Formula; Space group; System; Functional; Remark; Result
Ge; -; Rh_Ge, defect charge -1, carrier-phonon scattering not included; r2SCAN + T-matrix and Boltzmann transport; "this method missed its lab check on dopants that give free carriers; rough, as its electronic state depends on the k-points"; "κ_L at room temperature with 1 × 10¹⁷ defects/cm³ 59.6 W m-1 K-1; 300 K lattice thermal conductivity at a defect density of 1E18 cm-3 55.5 W m-1 K-1; lattice thermal conductivity κ_l (300 K, 1e19 defects/cm³) 44.0 W m-1 K-1; lattice thermal conductivity κ_L (300 K, 1e20 defects/cm³) 22.9 W m-1 K-1; κ_ph (T = 300 K, n_def = 1 × 10²¹ cm⁻³) 6.77 W m-1 K-1"
gas-phase reaction BiH2(NMe2) → BiH2 + NMe2; -; -; a collision-limit estimate on r2SCAN-D4//PBE0-D3(BJ); not checked against measurements; "upper bound on log10(k∞/s⁻¹) at 200 °C 2.6; upper bound on log10(k∞/s⁻¹) at 300 °C 5.3; upper bound on log10(k∞/s⁻¹) at 400 °C 7.1"
amorphous Si3N4 with 4.3 NH2 and 4.3 NH per nm²; -; reaction N-H* + Hf(NO3)4 → N-Hf(NO3)3* + HNO3, 1.16 nm² cell; optB88-vdW//r2SCAN+rVV10; "not checked against measurements; its edge-sharing tetrahedra may be unusually reactive; one patch of a glass that a learned potential made; the slab has a lower form"; "E(adsorbed products) − E(separated reactants) -0.91 eV; reaction energy to the fully separated products, referenced to the separated reactants -0.39 eV; reaction energy for desorption of the gaseous product 0.52 eV"
free-standing (111) slab of polar orthorhombic (Pca21) Hf0.5Zr0.5O2 with 5 cation layers; -; [001] polar axis, Hf and Zr on alternating atomic planes, H2O adsorbed on both surfaces at 6 per 45 Å² each; one-shot HSE06 on r2SCAN+rVV10 orbitals and geometries; "this method missed its lab check; some molecules are loosely bound and turn easily; sensitive to the arrangement of H; the k-mesh can miss a band edge"; "ionization energy from the bulk VBM at the positive polar surface 5.79 eV; ionisation potential from the bulk valence band maximum at the negatively polarised face 8.55 eV"
methylated amorphous SiO2 (a model of SiOCH), with 2.8 Si-CH3 and 1.4 OH per nm²; -; reaction benzaldehyde → C7H6O(CH3)* (in which the surface's Si-C bond parts, with what it took from the surface in brackets), 1.45 nm² cell; r2SCAN+rVV10; "one patch of a glass that a learned potential made; the slab may have a lower form"; "O–Si separation at the saddle point for the bond that forms 1.81 Å; C-C separation at the saddle point (bond formed in the reaction) 2.10 Å; d_TS(Si–C) of the bond cleaved in the reaction 2.19 Å; minimum possible magnitude of the transition state's imaginary frequency 725 1/cm"
[Ga(C2H6O2)(H2O)4]3+ in water; -; "octahedral, singlet, ligand bound by 2 alcohol OH, protonated at coordinated alcohol O ×2; ligand, in any protonation state: ethylene glycol"; B3LYP-D4/C-PCM with no outer waters; -; highest harmonic vibrational frequency 3784 1/cm
amorphous indium gallium zinc oxide with an atomic ratio of In:Ga:Zn = 5:1:6; -; "In atom (bonded to 5 O; to 4 O without the defect; 3.44 Å from the defect) at interstitial H (charge -1; as H on metal; nearest metals Zn at 1.7 Å, Zn at 1.7 Å, Ga at 2.8 Å, Zn at 3.0 Å and In at 3.1 Å)"; HSE06 on r2SCAN geometries; "such values missed their lab check, which had only other elements; a learned potential made the glass; usually not the lowest form at this charge"; C_Q (e²qQ/h) of ¹¹⁵In 278 MHz
single Ru adatom on suspended graphene with a 555-777 divacancy (3 pentagons, 3 heptagons); -; -; r2SCAN+rVV10; this method missed its lab check; "E_bind at the most favourable binding site, free-atom reference, positive when bound 2.93 eV; transition-state energy for penetration relative to the free atom 0.11 eV; formation energy at the most stable site, referenced to bulk Ru 3.74 eV; energy of the penetration transition state referenced to bulk Ru 6.79 eV; energy at the most stable site relative to an adatom on the pristine sheet -1.49 eV; energy of the penetration transition state referenced to the adatom on the pristine sheet 1.55 eV"
gas-phase dissociative electron attachment e⁻ + Si(CH2SiMe3)Cl3 → Si(CH2SiMe3)Cl2⁻ + Cl; -; -; r2SCAN-D4//ωB97X-D3(BJ); not checked against measurements; thermochemical threshold at 0 K 2.64 eV
amorphous In-Ga-Zn oxide (In:Ga:Zn = 2:1:1); -; "O atom (bonded to 2 In and 2 Ga; 2.57 Å from the defect) at an O vacancy holding one H (charge +1; as H on metal; the missing O was bonded to 2 Ga and 1 Zn; nearest metals Ga at 1.9 Å, Zn at 1.9 Å, Ga at 2.4 Å, Ga at 2.4 Å and Ga at 3.4 Å)"; LAK on r2SCAN geometries; "such values missed their lab check; a learned potential made the glass"; ¹⁷O quadrupole coupling constant (C_Q) 1.64 MHz
amorphous indium gallium zinc oxide with an atomic ratio of In:Ga:Zn = 2:2:1; -; O atom (neighbours Ga at 1.92 Å (which has 5 O), Zn at 2.03 Å (5 O), In at 2.14 Å (6 O), In at 2.28 Å (6 O)), no defects, quench #1, broadening = 1 eV, energy calibrated to expt. ZnO peak; LAK with a full core hole on r2SCAN geometries; "such values missed their lab check; a learned potential made the glass"; "E_onset (O K-edge, σ = 0.25 Mb) 531.22 eV; O K-edge XAS centroid (528–548 eV) 539.05 eV; position of the 1st of 3 absorption peaks at the O K edge 534.2 eV; energy of the 2nd of 3 peaks in the O K-edge XANES 539.1 eV; energy position of peak 3 of 3 in the O K-edge absorption spectrum 541.8 eV"
TiO2 in its anatase form; -; (100) film at +2% biaxial strain, space group Imma, the ideal anatase cell's axes; DFT-PBEsol; not checked against measurements; "unit-cell edge length a 3.706 Å; b-axis lattice constant 3.845 Å; c-axis length 9.744 Å; volume per formula unit 34.71 Å^3"
monoclinic ZrO2; P21/c; vacancy of O, charge +1, spin 1/2, on the O site with 3 Zr at a mean 2.09 Å, about C1 symmetry, nucleus: O with 3 Zr at 2.06 to 2.12 Å, 3.63 Å from the atom with the most spin; hybrid DFT (HSE06); -; net p-electron spin within the atom's projector augmented-wave sphere 0.012 electrons
one Rh atom on substrate-free monolayer 1H-MoSe2 with an isolated O_Se point defect in the top Se sublayer; -; -; RPBE on r2SCAN+rVV10 geometries; the same calculation in r2SCAN+rVV10 missed its lab check; "E_bind at the most favourable binding site, free-atom reference, positive when bound 2.17 eV; transition-state energy for penetration relative to the free atom 0.07 eV; energy at the most stable site relative to an adatom on the pristine sheet -0.06 eV; energy of the penetration transition state referenced to the adatom on the pristine sheet 2.18 eV"
clean (0001) face of Al2O3 in the alpha phase; -; "surface Al atom (bonded to 3 O, and to N of the adsorbate; 0.3 Å above the adsorbate-free surface's top heavy atom) beside intact adsorbed NH3, 0.73 nm⁻² coverage"; r2SCAN ΔSCF on r2SCAN+rVV10 geometries; -; "Al 2p3/2 binding energy shift relative to the substrate peak -0.26 eV; Al 2p3/2 core-level shift excluding final-state screening, relative to the same line of the substrate -0.72 eV; relaxation contribution to the Al 2p3/2 chemical shift with respect to the substrate peak 0.46 eV"
amorphous indium gallium zinc oxide with an atomic ratio of In:Ga:Zn = 1:3:2; -; "Zn atom (bonded to 5 O; 3.43 Å from the defect) at interstitial H (charge -1; as H on metal; nearest metals Ga at 1.6 Å, Zn at 1.8 Å, Ga at 3.0 Å, Ga at 3.3 Å and Zn at 3.4 Å)"; DFT (r2SCAN); "such values missed their lab check; a learned potential made the glass; usually not the lowest form at this charge"; "⁶⁷Zn quadrupolar coupling constant C_Q -13.7 MHz; EFG tensor asymmetry 0.27"